First-principles data

ωB97M-V/SMD//B3LYP-D4 with no outer waters run on the aqueous equilibrium [ZrF4(H2O)4] + F⁻ ⇌ [ZrF5(H2O)]⁻ + 3 H2O (remark: this method missed its lab check; the method's mean absolute error on like measurements is 8.1 log units) finished: log10 of the binding constant at 25 °C = 22.5, standard Gibbs energy of reaction at 25 °C = -128.3 kJ/mol
r2SCAN+rVV10 run on SiOCN glass (H atomic fraction 11%, model stoichiometry Si40O40N18C10H14), reaction Si-N + H2 → Si-H + H-N of one molecule with one Si-N bond, at one 1.71 Å bond picked as typical, with the attacked Si bonded to 1 O and 3 N, and the leaving N to 3 Si at angles of 117° and 135° to the bond, at the transition state (remark: the glass is a bond-switching model; the attacked bond doesn't fully break; a higher saddle may lie on the way) finished: imaginary wavenumber with the rest of the glass held still = 757 cm-1, distance from the attacked Si to the leaving N = 1.84 Å, distance from the attacked Si to the molecule's attacking H = 1.71 Å, distance from the molecule's attacking H to the transferred H = 1.13 Å, distance from the leaving N to the transferred H = 1.18 Å
B2GP-PLYP-D3(BJ)//ωB97X-D3(BJ) run on dissociative electron ionisation of an isolated AsO2F molecule giving neutral AsOF, O⁺ and 2 outgoing electrons (remark: not checked against measurements) finished: thermochemical threshold energy at 0 K = 16.24 eV
rev-vdW-DF2 run on hydroxylated m-HfO2(-111) (2.3 terminal OH and 2.3 μ-OH per nm²), band of the O-H stretch of hydrogen-bonded OH bonded to two Hf (2 modes per cell) at the reacting site before the step O-H* + WF6 → O-WF5* + HF, cell area 1.3 nm² finished: mean length of the stretching bonds = 1.012 Å
a collision-limit estimate on CCSD(T)//PBE0-D3(BJ) with Lindemann falloff run on gas-phase reaction Zn(C2H5)Br → Zn(C2H5) + Br (remark: not checked against measurements) finished: log10 of an upper bound on the rate constant in s⁻¹ (300 °C, in 100 Pa of N2) = -20.2
PBE0-D3(BJ)//ωB97X-D3(BJ) run on BH3(CO)(g) dissociating to BH3(g) and CO(g) (remark: not checked against measurements) finished: bond dissociation energy at 0 K = 1.42 eV
ωB97X-D3(BJ) run on intermediate species in the vapor-phase oxidative addition Co(CH2CHCH2)(CO)2 + H2 → CoH2(CH2CHCH2)(CO)2, spin multiplicity 1, containing both the breaking and the forming bonds finished: H-H distance (bond that the reaction breaks) = 0.87 Å, H-H Mayer bond order (bond that the reaction breaks) = 0.62, Co-H distance (bond that the reaction forms) = 1.61 Å
ωB97M-V//ωB97X-D3(BJ) run on gas-phase dissociative ionization e⁻ + TeCl(NHMe) → Te(NHMe)⁺ + Cl + 2 e⁻ (remark: not checked against measurements; a ground state's spin is unsure; spin-contaminated) finished: thermochemical threshold energy at 0 K = 10.54 eV